DFT results

revTPSS predicts that tetragonal SnRh2Cr [I4/mmm] (remark: doubtful: it includes the strain energy of another functional's geometry) has a formation enthalpy of -0.39 eV per atom.
DFT-HSE06 predicts that monoclinic Al3InSb2As2 [Cm] (+0.8% biaxial strain in the (010) plane) has a calculated direct gap Eg,dir of 0.541 eV, a strain-induced change in total energy of 1.361 meV/atom and a ⟨σ∥⟩ (tension positive) of 0.991 GPa.
CHGNet 0.3.0 (machine-learned potential) gives tetragonal ordered Cd0.25Zn0.75Se [P-4m2] (+1.5% biaxial strain in the (110) plane, other dimensions held) a wavenumber of the lowest-lying optical phonon at the Brillouin zone centre (negative if imaginary) of 25.10 cm^-1.
DFT-PBEsol predicts that tetragonal CaRbCsCl2Br2 [I4mm] has a relative permittivity εr (electronic contribution, averaged over directions) of 2.779, a direction-averaged n(0) of 1.667 and a birefringence Δn (ne − no) of 0.015.
DFT-PBEsol gives ZnHgS2 [P-4m2] a Γ-point frequency of the computational cell's topmost phonon branch of 298.9 cm^-1 and an excess enthalpy over a mechanical mixture of F-43m ZnS and F-43m HgS of 18.27 meV/atom.
DFT-HSE06 predicts that trigonal Zn2MgSSe2 [P3m1] (on the lattice of MgCd2SSe2) has a calculated energy gap of 1.53 eV.
DFT-r2SCAN gives rhombohedral ZnHg3CdS5 [R3m] an a of 4.094 Å, a length of lattice vector c of 50.74 Å, a density ρ of 6.357 g/cc, a mean distance to the closest neighbouring atom of 2.484 Å, a minimum distance from Cd to its nearest neighbors of 2.528 Å and a maximum first-shell bond length around cadmium of 2.529 Å.
DFT-HSE06 predicts that monoclinic Al4NbTi3 [C2] has a calculated energy gap of 0.00 eV.